Simulation summary

At the r2SCAN+D3(BJ) level, Ge substituting for As (Ge(As)) (next to 2 B) in InGaBAs3 (space group #44) (1 in 15) shows a computed HOMO-LUMO energy gap ΔE_HL of 0.000 eV.